{"compound": "CsYCdBr6", "space_group": "P312", "method": "r2SCAN+rVV10", "Pugh's ductility index (B/G)": 3.01, "longitudinal elastic wave velocity (vl) [km/s]": 2.32, "shear wave velocity [km/s]": 1.11, "mean sound velocity vm [km/s]": 1.25, "Debye temperature [K]": 109, "glass limit of κ_lat [W m⁻¹ K⁻¹]": 0.22}